Simulation summary

Crystal & System & Functional & Remark & Solution energy (taking up wurtzite InN and giving off wurtzite GaN) [eV per In] & Dopant-induced shift in the vacuum-level step ΔE_vac (dopant side minus far side) [eV] \\
\hline
free-standing wurtzite (P6_3mc) GaN(10-10) slab with 6 cation layers & bare 2×1 supercell of 33 Å² with 1 In substituting for Ga, dopants in the surface cation layer & PBEsol on r2SCAN+rVV10 geometries & not checked against measurements & 0.122 & -0.44 \\